DFT results

Compound, Symmetry, Theory, Result
monoclinic CaMg(TeO₃)₂, "C2/c, #15", DFT (r2SCAN), magnitude of the Mg quadrupole coupling constant 8.48 MHz; highest nuclear quadrupole resonance frequency of magnesium 2.46 MHz; EFG V_zz (Te) -46.5 ×10²¹ V/m²; η_Q(Te) 0.17
tetragonal Ir₄Ge₅, "P4̄c2, #116", DFT (r2SCAN), 5d orbital population per Ir atom (occupied states) 8.1; barycentre of the filled part of the Ir 5d band referenced to the valence band edge E_v -3.59 eV; 4s orbital population per Ge atom (occupied states) 1.4; barycentre of the filled part of the Ge 4s band referenced to the valence band edge E_v -9.42 eV; 4p orbital population per Ge atom (occupied states) 2.6; barycentre of the filled part of the Ge 4p band referenced to the valence band edge E_v -4.39 eV
hexagonal Y₅Ge₃, "P6₃/mcm, #193", DFT (r2SCAN), mean atomic volume 25.2 A^3/atom
orthorhombic Co₃O₅F, "Pmn2₁, #31", r²SCAN+U, net spin moment 0.22 μB per atom